NaTl2LuF6 (space group Fm-3m, No. 225)
functional: DFT-r2SCAN
theoretical min. direct gap: 4.82 eV

Zr3N3SCl (space group R-3m)
functional: DFT-HSE06
theoretical min. direct gap: 2.73 eV

K3Cu3Sb2 (space group R-3m, No. 166)
functional: DFT-HSE06
theoretical min. direct gap: 1.82 eV
mass per unit volume: 3.92 g/cc
ΔE vs. competing phases: 3 meV/atom

CsAgH2 (space group I-42d, No. 122)
functional: DFT-r2SCAN
net magnetic moment μ: 0.00 μB/atom